Calculations on AlGa2 (space group I4/mmm) with DFT (PBEsol) yield a volume of 17 Å³/atom.

With DFT-LDA, we obtain for Ne (space group Im-3m) a volume of 14 Å³/atom.

Calculations on ScSi (space group Pnma) with MACE-MPA-0 (machine-learned potential) yield a volume of 18 Å³/atom.

Calculations on Sc3PtAu2 (space group P4/mmm) with OFR2 yield a volume of 19 Å³/atom.